DFT results

Task: estimate the r²SCAN result for an In atom (bonded to 5 O; 2.51 Å from the defect) at interstitial H (charge +1; as a hydroxyl; nearest metals Zn at 2.4 Å, In at 2.5 Å, Zn at 2.6 Å, In at 2.7 Å and Zn at 2.7 Å) in amorphous In-Zn oxide (In:Zn = 1:1) (remark: not checked against measurements; a learned potential made the glass; includes a lasting rearrangement of the glass; without the cell's charged background, about 0.2 eV higher per unit of positive charge; with the core hole its sign may differ).
Answer: In 1s binding energy shift in the initial-state approximation, relative to the In mean in the pristine film 0.50 eV and defect-induced initial-state shift in the In 1s binding energy of the same atom 0.19 eV

Task: estimate the r²SCAN result for an In atom (bonded to 6 O; to 5 O without the defect; 2.54 Å from the defect) at interstitial H (charge -1; as a hydroxyl; nearest metals In at 2.5 Å, In at 2.7 Å, In at 2.7 Å, In at 2.7 Å and In at 2.8 Å) in amorphous In-Ga-O with In:Ga = 3:1 (remark: not checked against measurements; a learned potential made the glass; it may ionize in a larger cell; metals trap two of the electrons, and in HSE06 such forms are almost never as stable as charge +1; without the cell's charged background, about 0.2 eV higher per unit of positive charge; with the core hole its sign may differ).
Answer: In 1s binding energy shift in the initial-state approximation, relative to the In mean in the pristine film -0.17 eV and defect-induced initial-state shift in the In 1s binding energy of the same atom -0.30 eV